r2SCAN+rVV10 predicts that a free-standing (011) film of 8 cation layers cut from polar orthorhombic (Pca21) HfO2 (polar axis c, with 3 NH3 taken up on each face per 37 Å² cell) (remark: not checked against measurements) has a polar displacement at the film center normalized to the bulk value (along the bulk polar direction) of 67 %, a size of the in-plane polar shift between the cation and anion sublattices in the middle of the film of 0.205 angstrom and a cation off-centering with respect to the anion sublattice in the middle of the film, toward the positive face of 0.069 angstrom.